Crystal & Space group & System & Theory & Volume change (at 13.8% tensile strain) [%] & Volume change (at 14.5% tensile strain) [%] & Volume change (at 15% tensile strain) [%] \\
\hline
ZnO & P63mc & wurtzite structure, in tension along [10-10], other stresses relaxed & r2SCAN & 1.6 & 1.3 & 0.7 \\